First-principles data

Compound, Symmetry, System, Functional, Remark, Result, measured
W2NiPt, I4/mmm, -, r2SCAN, -, density 18.01 g cm⁻³; average distance from each atom to its closest neighbor 2.660 Å; lattice parameter along the a axis 7.562 Å; c 8.016 Å, -
μ-Nb6Co7, R-3m, -, r2SCAN, -, density 8.912 g cm⁻³; average distance from each atom to its closest neighbor 2.551 Å; lattice parameter along the a axis 4.868 Å; c 26.42 Å; average distance from the Co site to the atoms in its nearest-neighbour shell 2.626 Å, -
C14H12N2Se4, P-1, -, r2SCAN+D3(BJ), -, density 2.502 g cm⁻³; average distance from each atom to its closest neighbor 1.214 Å; lattice parameter along the a axis 3.148 Å; lattice constant b 9.327 Å; c 12.67 Å; average distance from the Se site to the atoms in its nearest-neighbour shell 1.875 Å, -
Ca4SbS2Cl, I4/mmm, -, HSE06, -, density 3.020 g cm⁻³; average distance from each atom to its closest neighbor 2.968 Å; lattice parameter along the a axis 5.937 Å; c 11.91 Å; average of the 6 shortest interatomic distances from the Sb site 2.973 Å, -
TlIBr6, R-3m, -, PBEsol, -, density 4.507 g cm⁻³; average distance from each atom to its closest neighbor 2.834 Å; lattice parameter along the a axis 7.217 Å; c 19.86 Å; average distance from the Br site to the atoms in its nearest-neighbour shell 2.668 Å, -
YO2, I41/amd, -, r2SCAN, -, density 3.801 g cm⁻³; average distance from each atom to its closest neighbor 2.223 Å; lattice parameter along the a axis 4.284 Å; c 11.51 Å; minimum pair distance r_min around Y sites 2.223 Å, -
TiNi5, F-43m, -, r2SCAN, -, density 8.281 g cm⁻³; average distance from each atom to its closest neighbor 2.420 Å; lattice parameter along the a axis 6.493 Å; average of the 16 shortest interatomic distances from the Ti site 2.723 Å, -
NaGaCl3Br, Cm, "ordering with Cm symmetry, 50% of pairs unlike", PBEsol, -, density 2.631 g cm⁻³; average distance from each atom to its closest neighbor 2.333 Å, -
ordered Ga0.625Al0.375N, R3m, -, r2SCAN, -, density 5.086 g cm⁻³; average distance from each atom to its closest neighbor 1.918 Å; lattice parameter along the a axis 3.149 Å; c 61.76 Å; average of the 4 shortest interatomic distances from the N site 1.929 Å, -
Y2Ge2Te7, C2/m, -, PBEsol, -, density 5.402 g cm⁻³; average distance from each atom to its closest neighbor 2.698 Å; lattice parameter along the a axis 10.50 Å; lattice constant b 11.08 Å; c 6.487 Å; conventional unit cell angle β 97.73 deg, -
NbS2, I41/a, -, r2SCAN, -, density 4.215 g cm⁻³; average distance from each atom to its closest neighbor 2.370 Å; lattice parameter along the a axis 16.84 Å; c 6.978 Å; average of the 3 shortest interatomic distances from the S site 2.485 Å, "NbS2 (rhombohedral, R3m): density = 4.4 g/cm³ (298 K)"
B2AsSb, R3m, -, r2SCAN, -, density 5.700 g cm⁻³; average distance from each atom to its closest neighbor 2.130 Å; lattice parameter along the a axis 3.556 Å; c 34.84 Å; average of the 4 shortest interatomic distances from the As site 2.135 Å, -
ordered SnS0.5Se1.5, P3m1, -, r2SCAN+D3(BJ), -, density 5.712 g cm⁻³; average distance from each atom to its closest neighbor 2.721 Å; lattice parameter along the a axis 3.726 Å; c 12.24 Å; average of the 6 shortest interatomic distances from the Sn site 2.730 Å, -
La2S2Te, Immm, -, HSE06, -, density 4.335 g cm⁻³; average distance from each atom to its closest neighbor 2.941 Å; lattice parameter along the a axis 4.502 Å; lattice constant b 5.503 Å; c 14.52 Å; average of the 6 shortest interatomic distances from the La site 2.994 Å, -
SrAu4In2, I4/mmm, -, r2SCAN, -, density 12.17 g cm⁻³; average distance from each atom to its closest neighbor 2.875 Å; lattice parameter along the a axis 7.209 Å; c 5.801 Å; average of the 4 shortest interatomic distances from the Sr site 3.116 Å, -
Cu2HgSnTe4, Ama2, -, r2SCAN, -, density 6.564 g cm⁻³; average distance from each atom to its closest neighbor 2.644 Å; lattice parameter along the a axis 8.764 Å; lattice constant b 8.831 Å; c 12.51 Å, "Cu2HgSnTe4 (stannite, I-42m): density = 6.76 g/cm³ (300 K, X-ray)"
Ce3Te4, I-43d, -, PBEsol, -, density 7.553 g cm⁻³; average distance from each atom to its closest neighbor 3.179 Å; lattice parameter along the a axis 9.354 Å; average of the 8 shortest interatomic distances from the Ce site 3.238 Å, a = 9.542 Å (Th3P4 type)
Sc4Se4TeS, C2/m, -, r2SCAN+rVV10, -, density 4.382 g cm⁻³; average distance from each atom to its closest neighbor 2.654 Å; lattice parameter along the a axis 19.04 Å; lattice constant b 3.884 Å; c 6.766 Å; conventional unit cell angle β 96.83 deg, -
MnBO3, R-3c, -, PBEsol, -, density 4.265 g cm⁻³; average distance from each atom to its closest neighbor 1.512 Å; lattice parameter along the a axis 4.608 Å; c 14.45 Å; average of the 6 shortest interatomic distances from the Mn site 2.016 Å, -
Be2GeSiAs4, Ama2, -, HSE06, -, density 4.513 g cm⁻³; average distance from each atom to its closest neighbor 2.272 Å; lattice parameter along the a axis 7.576 Å; lattice constant b 7.575 Å; c 10.73 Å, -
HfNb4Se7Te3, P3m1, -, r2SCAN+rVV10, -, density 6.791 g cm⁻³; average distance from each atom to its closest neighbor 2.656 Å; lattice parameter along the a axis 3.602 Å; c 32.32 Å; average of the 6 shortest interatomic distances from the Nb site 2.686 Å, -
KLuFeCl6, P312, -, r2SCAN, -, density 3.115 g cm⁻³; average distance from each atom to its closest neighbor 2.571 Å; lattice parameter along the a axis 6.590 Å; c 6.839 Å; average of the 6 shortest interatomic distances from the Lu site 2.590 Å, -
HgMn3Se3Te, P3m1, -, r2SCAN, not the ground state, density 5.394 g cm⁻³; average distance from each atom to its closest neighbor 2.612 Å; lattice parameter along the a axis 4.322 Å; c 13.89 Å; average of the 4 shortest interatomic distances from the Mn site 2.602 Å, -
Hf2VWC4, C2/m, -, r2SCAN, -, density 12.12 g cm⁻³; average distance from each atom to its closest neighbor 2.187 Å; lattice parameter along the a axis 10.45 Å; lattice constant b 3.138 Å; c 5.432 Å; conventional unit cell angle β 100.0 deg, -